crystal & space group & theory & remark & result \\
\hline
Zr$_{3}$Cu$_{2}$Zn & No. 65 & r²SCAN & - & R(450 nm) 45 %; R(550 nm) 52 %; R(633 nm) 53 %; R(650 nm) 53 % \\
NbW2MoB4 & Amm2 & r²SCAN & - & optical absorption per unit volume of a small spherical particle in water between 400 and 700 nm 15 μm²/μm³; optical absorption per unit volume of a small spherical particle in water between 700 and 1350 nm 4.1 μm²/μm³ \\
Rb$_{2}$Sn$_{2}$SbAs & No. 156 & r²SCAN+rVV10 & - & electron effective mass for density of states calculations 0.23 mₑ; effective DOS N$_{c}$ (T = 300 K) 2.8e+18 cm^-3; splitting between the lowest and second-lowest conduction bands 1.11 eV; m$_{h}$* 0.37 mₑ; valence-band density-of-states effective mass 1.2 mₑ; valence-band effective DOS at 300 K 3.1e+19 cm^-3 \\
LaMoMnSi$_{2}$ & No. 119 & r²SCAN & - & Im ε$_{inter}$ at ħω = 3 eV 13; Im ε$_{inter}$ at ħω = 5 eV 9.3 \\
Sr2CuZn2 & C2/m & r²SCAN & - & unscreened Drude plasma energy 3.31 eV; minimum unscreened plasma energy over polarizations 2.54 eV; −Re(ε)/Im(ε) at a wavelength of 633 nm 1.1; fraction of incident sunlight absorbed by an opaque specimen 29 %; luminous transmittance of a 10 nm thick film 44 %; mean ε2 over 800–2500 nm (interband only, no Drude term) 41 \\
LaMgCuGe$_{2}$ & No. 119 & r²SCAN & - & plasma frequency ω$_{p}$ 3.15 eV; √⟨v_F²⟩ 3.83 ×10⁵ m/s; figure of merit ρ$_{0λ}$ 21.7 ×10⁻¹⁶ Ω m²; smallest principal plasma frequency 2.93 eV; maximum plasma frequency 3.54 eV; resistivity scaling figure of merit ρλ for the best axis 15.1 ×10⁻¹⁶ Ω m² \\
Lu$_{6}$FeSb$_{2}$ & No. 189 & r²SCAN & - & unsigned on-site spin magnetic moment (Fe, w/ SOC) 2.41 μB; net μ$_{spin}$ (SOC) 0.91 μB per formula unit \\
Tl2CeSmS4 & P2/m & r²SCAN+rVV10 & - & Ce local moment (Sm 4f moments not included) 0.99 μB \\
Mn$_{3}$RhS$_{6}$ & No. 148 & r²SCAN & metallic, and in good metals electrons carry most of the heat & B/G 2.02; P-wave velocity V$_{P}$ 5.00 km s⁻¹; transverse sound velocity 2.73 km s⁻¹; mean sound speed 3.04 km s⁻¹; θ$_{Debye}$ 349 K; κ$_{ph}$,min 0.86 W m⁻¹ K⁻¹ \\
Mg$_{3}$Ni$_{2}$CuIn$_{3}$ & No. 189 & r²SCAN & - & CIELAB lightness L* 81; a* coordinate in CIELAB color space 0.00; CIELAB b* -3; CIE 1976 a,b chroma 3 \\
CdMnAl$_{4}$Se$_{8}$ & No. 81 & r²SCAN+rVV10 & - & electron effective mass for density of states calculations 0.37 mₑ; effective DOS N$_{c}$ (T = 300 K) 5.5e+18 cm^-3; E(next same-spin CB) − E(lowest CB) 0.18 eV; m$_{h}$* 2.8 mₑ; valence-band density-of-states effective mass 3.4 mₑ; valence-band effective DOS at 300 K 1.5e+20 cm^-3 \\
Mg$_{3}$Cu$_{8}$Ge & No. 160 & r²SCAN & - & unscreened Drude plasma energy 4.83 eV; minimum unscreened plasma energy over polarizations 4.66 eV; lowest plasmon energy 12.96 eV; −Re(ε)/Im(ε) at a wavelength of 633 nm 0.64; fraction of incident sunlight absorbed by an opaque specimen 27 %; luminous transmittance of a 10 nm thick film 24 % \\
Ca3In2N4 & C2/c & r²SCAN & - & average net Bader charge per Ca atom 1.47 e; average net Bader charge per In atom 1.30 e; average net Bader charge per N atom -1.75 e \\
C$_{4}$H$_{16}$Cl$_{4}$CuN$_{2}$O$_{2}$ & No. 15 & r²SCAN+rVV10 & - & Cu magnetic moment 0.59 μB \\
Y3RhIr2Al2Sn & Amm2 & r²SCAN & - & CIELAB lightness L* 75; a* coordinate in CIELAB color space -1; CIELAB b* -5; CIE 1976 a,b chroma 5 \\
BaNb2F11 & Ibam & r²SCAN & - & average volume per atom 16.9 Å³ per atom \\